First-principles data

Formula  Space group  System  Theory  Remark  Substitution energy [eV]
cubic C6 Cr23  No. 225  substitutional lead on the chromium site (4-fold site), substituted fraction x = 1/23  TPSS  doubtful: it includes the strain energy of another functional's geometry  2.2